First-principles data

- clean TiN(100), reaction [C2H3O2]* + MoO2Cl2 → Cl* + [C2H3O2]MoO2Cl* at a full inhibitor layer of acetic acid (bound by AcOH → C2H3O2* + ½ H2; 5.6 per nm²), cell footprint 1.78 nm², gas pressure set to 10 Pa: transition-state theory on optB88-vdW//r2SCAN+rVV10 (remark: not checked against measurements; from a constrained structure, not a true saddle; in the adsorbed product the ligand only bridges to the surface; the adsorbed precursor is ionized, so this holds only at about one per cell; the product can fall back, so it assumes a further step that takes 1 s; with estimated vibrations) base-10 logarithm of the per-site net rate in s⁻¹ at 250 °C, assuming no competing reactions -15.1, base-10 logarithm of the per-site net rate in s⁻¹ at 400 °C, assuming no competing reactions -15.1, base-10 logarithm of the per-site net rate in s⁻¹ at 550 °C, assuming no competing reactions -15.1
- amorphous SiO$_{2}$ bearing 4.1 OH groups per square nanometer, N atom (in a molecule with no bond to the surface; bonded to 2 N; accepting an H bond from O) of intact adsorbed benzotriazole, surface coverage 0.69 nm⁻²: HSE06 ΔSCF on r2SCAN+rVV10 geometries (remark: its lab check passed, but had no case like this; one small patch, and a learned potential made the glass; the surface is metastable, as it has a lower form) N 1s binding energy (referenced to the vacuum level of the adsorbate-free surface, calibrated to one measured line) 406.49 eV
- zinc-blende GaAs (F-43m), interstitial H, charge +1: GGA-PBEsol (remark: from a small supercell, whose images affect the defect strongly) distance between H and its nearest As neighbour 1.56 Å, distance between H and its nearest Ga neighbour 1.86 Å, interatomic distance r between H and its 2nd–4th closest Ga atoms 3.17 Å, interatomic distance r between H and its 2nd–4th closest As atoms 3.23 Å
- SiH(NMe2)3 adsorbed on chlorinated monoclinic HfO2(-111), with 2.3 terminal Cl and 6.9 bridging Cl per nm², coverage 0.76 × 10¹⁴ cm⁻², molecular state: r2SCAN+rVV10 Bader net charge on the adsorbed molecule or its fragments 0.03 e, adsorption-induced vacuum level shift -0.34 eV
- gaseous NiF(dmap), name: (1-dimethylamino-2-propoxo)fluoronickel: B2GP-PLYP-D3(BJ)//ωB97X-D3(BJ) (remark: not checked against measurements; the double hybrid and the other functionals disagree; spin-contaminated; an electronic state is unsure) vertical electron affinity -0.33 eV
- ZnInGaO$_{4}$ (R3m), Cr$_{Zn}$ center: HSE06 (remark: less sure for a partly filled d or f shell; the host's gap may be too narrow; this method missed its lab check) (1+/2+) charge transition level above the VBM 1.92 eV, (1+/2+) charge transition level below the CBM 1.12 eV
- Ti$_{2}$CN (I4$_{1}$/amd), diffusion of interstitial Mo, ordered phase of the alloy: PBEsol on r2SCAN geometries (remark: not checked against measurements) migration energy in the (001) plane 1.12 eV, migration barrier in all three dimensions 1.24 eV, E$_{sol}$ of Mo at the highest saddle point (μ_Mo = E$_{bulk}$) 10.85 eV
- gas-phase dissociation MoCpBr2 → MoCpBr + Br: PBE0-D3(BJ)//ωB97X-D3(BJ) (remark: not checked against measurements) D_0 3.40 eV
- bare NiAl(110), O atom (bonded to Mo, and to Al of the surface) of intact adsorbed MoOCl4, coverage 1.08 per nm²: r2SCAN ΔSCF on r2SCAN+rVV10 geometries (remark: not checked against measurements; may be in another magnetic state; at best metastable, as a reacted form is lower) BE(O 1s) + Φ(adsorbate-free surface) − BE(O 1s, O bonded to Mo in MoOCl$_{4}$ gas) -4.88 eV, ΔBE_initial(O 1s) vs. O bonded to Mo in MoOCl$_{4}$(g), with Φ of the adsorbate-free surface added -1.51 eV, final-state effect on the O 1s core-electron binding energy shift from O bonded to Mo in gaseous MoOCl$_{4}$, with energy scales aligned by adding the adsorbate-free surface's work function -3.37 eV
- transformation of H$_{2}$O$_{2}$ plus Si(OH)$_{3}$(OSiF$_{3}$) into SiF$_{3}$(OOH) plus Si(OH)$_{4}$ under aqueous conditions, pure water as a continuum only, non-dissociated solutes at 1 mol/L: DLPNO-CCSD(T)/CBS//B3LYP-D4 plus ωB97M-V/SMD solvation (remark: checked against only a few measurements) reaction free energy at 25 °C 41.3 kJ/mol
- surface reaction SiBr(ads) → Br(ads) + Si(ads) on Si-terminated t-MoSi$_{2}$(112), t = tetragonal: harmonic transition-state theory on RPBE//rev-vdW-DF2 log₁₀(k_−1/s⁻¹), reverse step, per site with θ = 1 for each reacting adsorbate, T = 300 °C 4.4
- clean Co(0001) surface, Al atom (in CH3Al; bonded to C, and to 3 Co of the surface) of reacted AlMe2Cl (split into CH3Al (on Co), CH3 (on Co) and Cl (on Co)), surface coverage 1.19 nm⁻²: r2SCAN on r2SCAN+rVV10 geometries (remark: other products may be lower) ground-state Bader charge of Al 1.75 e, Bader charge of Al with the core hole (hole charge included) 0.68 e, screening electrons gained by the adsorbate with the core hole (Bader count, which overstates charge transfer) 1.90
- SiI surface species on a TaSi$_{2}$(10-12) slab with silicon termination: RPBE//rev-vdW-DF2 (remark: the same calculation in rev-vdW-DF2 missed its lab check) formation energy taking SiH$_{4}$(g), HI(g) and H$_{2}$(g) as reference states -1.11 eV
- CuAu-ordered Ga$_{0.5}$Al$_{0.5}$As, Mo$_{i}$ center, ordered phase of the alloy: r2SCAN with HSE06 band edges (remark: a lower state may be missing; less sure for a partly filled d or f shell) (1+/2+) charge transition level above the VBM 0.38 eV, (1+/2+) charge transition level below the CBM 1.47 eV, (0/1+) charge transition level above the VBM 0.86 eV, (0/1+) charge transition level below the CBM 0.99 eV
- YZn$_{3}$ (Pnma), r2SCAN-relaxed structure, b < a < c: HSE06 + Boltzmann transport with a constant mean free path (remark: not checked against measurements) transverse orbital magnetoresistance ratio averaged over three axes for field times mean free path of 100 T nm 2.0 %, transverse orbital magnetoresistance ratio averaged over three axes for field times mean free path of 1000 T nm 49 %, longitudinal orbital magnetoresistance Δρ/ρ at Bℓ = 100 T nm, averaged over three axes 0.69 %, longitudinal orbital magnetoresistance Δρ/ρ at Bℓ = 1000 T nm, averaged over three axes 14 %
- surface reaction SiClF$_{2}$* → SiClF* + F* on the Si-terminated PtSi(011) surface (axes b < a < c): r2SCAN+rVV10//rev-vdW-DF2 (remark: not checked against measurements) ΔE$_{rxn}$ (species adsorbed separately) -0.17 eV
- β-Si3N4(0001) with 6.0 Si-H and 6.0 NH per nm², reaction BuSH → SBu* + H* (by S-H scission, opening one of the surface's Si-N bonds; BuSH = butanethiol), 1.50 nm² cell: rev-vdW-DF2//r2SCAN+rVV10 (remark: r2SCAN+rVV10 missed its lab check on barriers; a lower path may exist) activation barrier from the adsorbed state 1.83 eV, transition-state energy relative to the separated reactants 1.31 eV
- interstitially incorporated Ru in amorphous W$_{2}$N, largest-void insertion with ionic relaxation, mean of the per-site values: RPBE on r2SCAN geometries (remark: the same calculation in r2SCAN missed its lab check; a learned potential made the glass; a lower path may be missing; single hops understate the barrier to diffusion) E$_{m}$ of the easiest single hop 1.66 eV, insertion energy at the transition state of the easiest hop, with respect to bulk Ru 1.97 eV
- CHNH$_{2}$ on Ir(111) with 9.7 preadsorbed F atoms per nm², simulation cell of 1.03 nm² in the surface plane: r2SCAN+rVV10//rev-vdW-DF2 (remark: the same calculation in rev-vdW-DF2 missed its lab check on clean surfaces) formation energy taking CH$_{4}$(g), NH$_{3}$(g) and H$_{2}$(g) as reference states -0.95 eV, ΔΔE_ads vs. clean surface (positive = weaker binding) -1.14 eV
- substitutional Ca on the Al site at the 180° domain wall lying in the (10-10) plane of wurtzite AlN, zigzag inversion domain boundary (IDB*), charge state q = -1, one defect per 185 Å² of wall, planar wall motion: LDA on r2SCAN+rVV10 geometries (remark: not checked against measurements) domain-wall motion barrier without the defect, for the same wall area 5.791 eV
- gaseous BMe2(tBu): PBE0-D3(BJ) r$_{min}$(B–C), centre to ligand 1.569 Å, maximum B-C distance between the central atom and its ligands 1.590 Å, intrinsic atomic orbital (IAO) charge of the central B atom 0.38 e, Bader charge of the central B atom 1.98 e
- gas-phase fragmentation of the W(CO)$_{3}$(NH$_{3}$)⁻ anion to W(CO)$_{2}$(NH$_{3}$)⁻ and neutral CO: ωB97M-V//ωB97X-D3(BJ) (remark: not checked against measurements) D(0 K) 2.89 eV
- gas-phase reaction TiBr(OMe)3 → Ti(OMe)3 + Br: r2SCAN-D4//PBE0-D3(BJ) BDE at 298 K 380.1 kJ/mol
- fluorinated bixbyite In2O3(111), with 3.4 bridging F per nm², after replacing 0.6 O per nm² by 2 F each, 1.78 nm² cell: r2SCAN+rVV10 broken back-bond count per simulation cell 0.0